rhombohedral ordered Sn$_{0.25}$Ge$_{0.75}$ in R3m, no. 160, -1% uniaxial strain along [11-20] / r2SCAN / lattice parameter a: 4.178 angstrom / c lattice constant: 20.53 angstrom / mass density: 5.439 g/cm3 / average distance from each atom to its closest neighbor: 2.505 angstrom / minimum first-shell distance around Ge: 2.455 angstrom / distance from germanium to the furthest atom in its first coordination sphere: 2.652 angstrom
TaVSe5 in I4mm, at 1 GPa / PBE / lattice parameter a: 6.646 angstrom / c lattice constant: 11.61 angstrom / mass density: 4.058 g/cm3 / average distance from each atom to its closest neighbor: 2.348 angstrom / minimum first-shell distance around Se: 2.298 angstrom / distance from selenium to the furthest atom in its first coordination sphere: 2.468 angstrom